{"formula": "Ca1 La2 Mg3 Pt4", "sg": "C222", "xc": "r2SCAN meta-GGA", "mass per unit volume [g/cm^3]": 8.761, "nearest-neighbor distance averaged over all atoms [Å]": 2.825, "lattice constant a [Å]": 5.924, "length of lattice vector b [Å]": 12.66, "lattice constant c [Å]": 5.921, "Mg–neighbour distance averaged over the 8 closest atoms [Å]": 2.853}
{"formula": "In1 O1 Sc1", "sg": "R-3m", "xc": "r2SCAN+D3(BJ)", "DOS within ~0.2 eV of E_F [states/eV per atom]": 0.326}
{"formula": "MgFe6P4", "sg": "P-6m2", "xc": "LDA (VWN)", "DOS within ~0.4 eV of E_F [states/eV per atom]": 1.048}
{"formula": "B2 F8 Mg1", "sg": "C2/m", "case": "2D sheet, layer count 2", "xc": "HSE12s", "calculated band gap [eV]": 11.09}
{"formula": "Pt1 S6 Sn2", "sg": "C2/m", "case": "2D sheet, number of layers: 1", "xc": "HSE06@PBE", "calculated band gap [eV]": 2.32}
{"formula": "Al1 Co2 Cu2", "sg": "R-3m", "case": "substitutional Pb impurity at the Al site, site fraction 1/7", "xc": "r2SCAN meta-GGA", "spin polarization near E_F [%]": -49.31, "highest spin magnetic moment among all atomic sites [μB]": 1.648}
{"formula": "Sn7 Y3", "sg": "Cmmm", "case": "(100)-oriented surface, 4.4 Å thick", "xc": "DFT (PBEsol)", "calculated band gap [eV]": 0.00}
{"formula": "Ir2 Ni1 Pt1 Rh3", "sg": "P-1", "xc": "r2SCAN meta-GGA", "mass per unit volume [g/cm^3]": 16.43, "nearest-neighbor distance averaged over all atoms [Å]": 2.635, "lattice constant a [Å]": 4.654, "length of lattice vector b [Å]": 7.086, "lattice constant c [Å]": 7.100, "Pt–neighbour distance averaged over the 12 closest atoms [Å]": 2.701}
{"formula": "B2 Ba1 O6 Pb1", "sg": "R-3", "case": "substitutional H impurity at the O site, site fraction 1/24", "xc": "r2SCAN+rVV10", "cell spin magnetic moment [μB]": 1, "highest spin magnetic moment among all atomic sites [μB]": 0.170}
{"formula": "Co2 Fe1", "sg": "C2/m", "case": "(001)-oriented surface, 11.9 Å thick", "xc": "DFT (PBEsol)", "surface formation energy [J m⁻²]": 3.02}
{"formula": "Cd2 O7 Ta2", "sg": "C2/m", "xc": "DFT (PBEsol)", "heat of formation [eV per atom]": -2.19}
{"formula": "Nb14 Rh1 W1", "sg": "Cmmm", "case": "neutral Nb vacancy (site 2 of 6), supercell size: 32 atoms", "xc": "DFT (PBEsol)", "DOS within ~0.4 eV of E_F [states/eV per atom]": 1.034}
{"formula": "Al2 Ga1 N2 P1", "sg": "P3m1", "case": "(11-20)-oriented surface, 6.7 Å thick", "xc": "HSE06 hybrid DFT", "calculated smallest direct gap [eV]": 1.864}
{"formula": "Ir5 Mg1 Sc6", "sg": "C2/m", "case": "substitutional Rh impurity at the Ir site (site 1 of 3), site fraction 1/10", "xc": "BEEF-vdW", "remark": "doubtful: it includes the strain energy of another functional's geometry", "energy of substitution [eV]": 0.19}
{"formula": "Ni1 Pb1 Th1", "sg": "F-43m", "case": "(110)-oriented surface, 9.3 Å thick", "xc": "r2SCAN meta-GGA", "nearest-neighbor distance averaged over all atoms [Å]": 2.673, "height difference between the highest and lowest nuclei in the film [Å]": 7.410, "min. internuclear distance [Å]": 2.553}
{"formula": "famatinite-type Cu3SbSe4", "case": "substitutional Mo impurity at the Cu site (site 1 of 2), x_Mo = 16.7%", "xc": "r2SCAN+D3(BJ)-ATM", "DOS within ~0.4 eV of E_F [states/eV per atom]": 0.254, "spin polarization near E_F [%]": 31.96, "cell spin magnetic moment [μB]": 1.034, "highest spin magnetic moment among all atomic sites [μB]": 0.901}
{"formula": "Ag6 Cu1 Pt7", "sg": "Amm2", "xc": "EAM (force field)", "B_0 [GPa]": 150}
{"formula": "Cd2 Pb2 S7 Sn4 Te1", "sg": "Cm", "xc": "DFT (PBEsol)", "atomic volume [Å³ per atom]": 24.7}
{"formula": "B1 Co6 Ge2", "sg": "P-62m", "xc": "r2SCAN meta-GGA", "net magnetization [Bohr magnetons per atom]": 0.82}
{"formula": "Ba4 Ga2 O1", "sg": "P21/m", "xc": "HSE03", "DOS within ~0.4 eV of E_F [states/eV per atom]": 0.667}
{"formula": "Cu1 Mg3 Si2 Y3", "sg": "P-62m", "case": "substitutional Lu impurity at the Y site, site fraction 1/9", "xc": "r2SCAN meta-GGA", "DOS within ~0.4 eV of E_F [states/eV per atom]": 0.324}
{"formula": "In3 La2 Te6 Y1", "sg": "C2/m", "case": "(010)-oriented surface, 6.7 Å thick", "xc": "DFT-LDA", "ionisation energy [eV]": 3.89}
{"formula": "Si1 Ti8", "sg": "I4/mmm", "case": "(100)-oriented surface, 17.2 Å thick", "xc": "N12", "DOS within ~0.2 eV of E_F [states/eV per atom]": 1.331}
{"formula": "C2 Ti1 V1", "case": "slab cut parallel to the (11-20) plane, around 7 Å in thickness, indices relative to the ordered structure's axes", "xc": "DFT (PBEsol)", "lattice constant a [Å]": 5.161, "length of lattice vector b [Å]": 9.646, "nearest-neighbor distance averaged over all atoms [Å]": 1.930, "height difference Δz between the highest and lowest atoms [Å]": 6.071}